First-principles data

* Rb4NiO4 (C2/m), (010) slab, 12.7 Å film: DFT (r2SCAN) mean NN distance 2.213 Å, film thickness (nucleus to nucleus) 11.73 Å, shortest interatomic distance 1.775 Å
* CrAl (P4/nmm), (001) surface, 11.6 Å film: DFT (r2SCAN) mean NN distance 2.491 Å, film thickness (nucleus to nucleus) 9.865 Å, shortest interatomic distance 2.446 Å
* Sc6PdSi2 (P-62m), (10-10) slab, 18.9 Å film: DFT (r2SCAN) mean NN distance 2.755 Å, film thickness (nucleus to nucleus) 17.49 Å, shortest interatomic distance 2.652 Å
* Pb2Sn2HgS5 (Cm), (010) slab, 8.3 Å film: hybrid DFT (HSE06) mean NN distance 2.555 Å, film thickness (nucleus to nucleus) 7.286 Å, shortest interatomic distance 2.354 Å
* Cu2GeS3 (Fdd2), (010) surface, 5.6 Å film: DFT (r2SCAN) mean NN distance 2.220 Å, film thickness (nucleus to nucleus) 4.139 Å, shortest interatomic distance 2.178 Å
* MnFePtNi3 (P4mm), (110) slab, 3.7 Å film: DFT (PBEsol) mean NN distance 2.412 Å, film thickness (nucleus to nucleus) 2.043 Å, shortest interatomic distance 2.367 Å
* In2Te (C2/m), (010) slab, 10.9 Å film: DFT (PBEsol) mean NN distance 2.976 Å, film thickness (nucleus to nucleus) 8.899 Å, shortest interatomic distance 2.917 Å
* BaNi2Si, thin film exposing the (100) face, about 10 Å thick, with La for the outermost Ba: DFT (PBEsol) mean NN distance 2.450 Å, thickness d from the bottommost to the topmost atom 8.262 Å, dNN between a substituted site and the rest of the film 2.622 Å
* Sr3Ga2O6 (I4/mmm), (101) slab, 11.3 Å film: hybrid DFT (HSE06) mean NN distance 2.066 Å, film thickness (nucleus to nucleus) 10.96 Å, shortest interatomic distance 1.816 Å
* Y2RhAl4Ge2 (I4/mmm), (100) slab, 8.3 Å film: DFT (r2SCAN) mean NN distance 2.640 Å, film thickness (nucleus to nucleus) 6.628 Å, shortest interatomic distance 2.406 Å
* Au6Ag5Sn, (010) film, about 9 Å thick ({11-20} on the underlying hexagonal axes), with Cu for the outermost Ag: DFT (PBEsol) mean NN distance 2.661 Å, thickness d from the bottommost to the topmost atom 6.837 Å, dNN between a substituted site and the rest of the film 2.555 Å
* LaY2Cu (P4/mmm), (110) slab, 9.9 Å film: DFT (r2SCAN) mean NN distance 2.907 Å, film thickness (nucleus to nucleus) 7.360 Å, shortest interatomic distance 2.812 Å
* Sc2Rh4Pt2B (I4/mmm), (101) slab, 13.8 Å film: DFT (r2SCAN) mean NN distance 2.223 Å, film thickness (nucleus to nucleus) 11.55 Å, shortest interatomic distance 2.035 Å
* AuAg (Pmma), (001) slab, 10.0 Å film: DFT (r2SCAN) mean NN distance 2.848 Å, film thickness (nucleus to nucleus) 8.251 Å, shortest interatomic distance 2.842 Å
* TiNi5 (Cmmm), (010) slab, 15.8 Å film: DFT (r2SCAN) mean NN distance 2.462 Å, film thickness (nucleus to nucleus) 14.03 Å, shortest interatomic distance 2.438 Å
* MgLaPd2Al (P4/nmm), (100) slab, 6.4 Å film: DFT (r2SCAN) mean NN distance 2.657 Å, film thickness (nucleus to nucleus) 4.537 Å, shortest interatomic distance 2.423 Å
* Sc2S2BrI (Pmm2), free-standing 2D crystal, 2 layers: HSE06+D3 mean NN distance 2.628 Å, thickness d from the bottommost to the topmost atom 14.91 Å, mean interlayer distance 8.842 Å
* Zr4NbN4 (I4/m), (100) slab, 7.1 Å film: DFT (r2SCAN) mean NN distance 2.144 Å, film thickness (nucleus to nucleus) 6.413 Å, shortest interatomic distance 2.043 Å
* IrRh4 (R-3m), (10-11) slab, 6.9 Å film: DFT (r2SCAN) mean NN distance 2.595 Å, film thickness (nucleus to nucleus) 6.158 Å, shortest interatomic distance 2.576 Å
* Sr6SiSn2 (P-62m), (10-10) slab, 7.5 Å film: DFT (r2SCAN) mean NN distance 3.240 Å, film thickness (nucleus to nucleus) 6.922 Å, shortest interatomic distance 3.154 Å
* rhombohedral holmium oxyfluoride, (0001) slab, 6.3 Å film: DFT (PBEsol) mean NN distance 2.275 Å, film thickness (nucleus to nucleus) 4.535 Å, shortest interatomic distance 2.254 Å
* Mg2Cd3Te5 (C2), (100) slab, 10.2 Å film: DFT (r2SCAN) mean NN distance 2.709 Å, film thickness (nucleus to nucleus) 9.812 Å, shortest interatomic distance 2.609 Å
* NbSe2I2 (C2/m), sheet, 2 layers: HSE06+D3 mean NN distance 2.613 Å, thickness d from the bottommost to the topmost atom 11.52 Å, mean interlayer distance 7.174 Å
* Zr3Ga3Al, thin film exposing the (100) face, about 10 Å thick (on the ordered crystal's own axes), with Cd for the outermost Al: DFT (PBEsol) mean NN distance 2.648 Å, thickness d from the bottommost to the topmost atom 9.982 Å, dNN between a substituted site and the rest of the film 2.759 Å